{"compound": "In-Ga-O in the amorphous phase (In:Ga at. ratio 1:5)", "system": "Ga atom (bonded to 5 O; 2.84 Å from the defect) at interstitial H (charge -1; as H on metal; nearest metals Ga at 1.6 Å, Ga at 2.3 Å, Ga at 2.4 Å, Ga at 2.8 Å and Ga at 3.0 Å)", "method": "DFT-r2SCAN", "remark": "such values missed their lab check; a learned potential made the glass; usually not the lowest form at this charge", "quadrupole coupling C_Q of ⁷¹Ga [MHz]": 14.7, "field-gradient asymmetry η": 0.72}